compound, symmetry, theory, density [g/cm³], mean distance to the nearest neighbour [Å], lattice constant a [Å], lattice constant c [Å]
Mg2SnGeO6, "R3, #146", GGA-PBE, 5.130, 1.977, 5.181, 14.04